First-principles data

## Cs3AgO in P63/mmc, -3% biaxial strain in the (10-10) plane
DFT-PBEsol results
frequency of the lowest Γ-point optical mode (negative values denote imaginary frequencies): 20.33 1/cm
mean high-frequency relative permittivity: 5.727
static refractive index n(0) averaged over directions: 2.393

## TaP in I41md
DFT-r2SCAN results
frequency of the lowest Γ-point optical mode (negative values denote imaginary frequencies): 141.1 1/cm

## SnCSi6 in R3m
GFN1-xTB (tight binding) results
frequency of the lowest Γ-point optical mode (negative values denote imaginary frequencies): 67.66 1/cm

## orthorhombic CuCoRu₂ in Pmm2
PET-OMat-S (machine-learned potential) results
frequency of the lowest Γ-point optical mode (negative values denote imaginary frequencies): 115.9 1/cm

## β-Zr₂N₂S, uniaxial strain ∥ [11̄00]: +3%
DFT-r2SCAN results
frequency of the lowest Γ-point optical mode (negative values denote imaginary frequencies): 64.37 1/cm
mean high-frequency relative permittivity: 8.562
static refractive index n(0) averaged over directions: 2.926

## orthorhombic GaTlPAs in Pmm2, +1.5% (001) biaxial strain
DFT-PBEsol results
frequency of the lowest Γ-point optical mode (negative values denote imaginary frequencies): 49.57 1/cm

## orthorhombic ordered Sn₀.₅Ge₀.₅Se₀.₅Te₀.₅ in Pmm2, +0.75% (001) biaxial strain
PET-MAD-S 1.6 (machine-learned potential) results
frequency of the lowest Γ-point optical mode (negative values denote imaginary frequencies): -42.95 1/cm

## trigonal VGaCGe in P3m1
MACE-MPA-0 (machine-learned potential) results
frequency of the lowest Γ-point optical mode (negative values denote imaginary frequencies): 34.98 1/cm

## cubic NbKH₃ in Pm3̄m, -2% (111) biaxial strain
DFT-PBEsol results
frequency of the lowest Γ-point optical mode (negative values denote imaginary frequencies): 176.8 1/cm

## tetragonal Cu₄BN₂Cl in P4/mmm
vdW-DF-cx results
frequency of the lowest Γ-point optical mode (negative values denote imaginary frequencies): 22.34 1/cm

## GaPSe4 in I-4, -3.6% biaxial strain in the (001) plane
DFT-PBE results
frequency of the lowest Γ-point optical mode (negative values denote imaginary frequencies): 50.94 1/cm
mean high-frequency relative permittivity: 7.464
static refractive index n(0) averaged over directions: 2.732

## cubic AlCuAuNi in F4̄3m
EAM (force field) results
frequency of the lowest Γ-point optical mode (negative values denote imaginary frequencies): 123.8 1/cm